Calculated properties

r2SCAN predicts that the neutral Ga vacancy (V(Ga)) (site 4 of 5) in monoclinic As4 Ga5 In1 P2 (Cm) (36-atom simulation cell) has a mean outward relaxation of the nearest neighbours around the defect of -0.117 Å and a largest host-atom relaxation distance of 0.173 Å.